According to r²SCAN ΔSCF on HSE06 geometries, the mean line of the regular O atoms inside the amorphous Al2O3 in a stack of Al$_{2}$O$_{3}$/Si(001) (remark: one small model of the interface) has an O 1s peak position in binding energy (zero at the Si VBM, one-point experimental calibration) of 531.54 eV.

At the HSE06-D3(BJ)//r²SCAN+rVV10 level, the reaction AlH* + 2 F* → Al vacancy + AlHF2(g) at a top Al atom (originally bonded to 4 F and 2 O) on AlOF (amorphous) (1.39 nm² supercell with the surface rebuilt) (remark: not checked against measurements; one site of one small amorphous model) shows a desorption energy (E$_{des}$) of the etch product of 4.93 eV.